First-principles data

| Crystal | Space group | Method | Maximum local magnetic moment [μB] | Magnetisation μ$_{0M}$ [T] | Ferromagnetic stabilization energy relative to the lowest competing magnetic order [meV per magnetic atom] |
|---|---|---|---|---|---|
| Cs$_6$Co$_4$O$_{11}$ | #12 | r²SCAN+U | 2.83 | 0.00 | -322 |
| MgNi6O7 | R-3 | r²SCAN+rVV10 | 1.58 | 0.00 | -147 |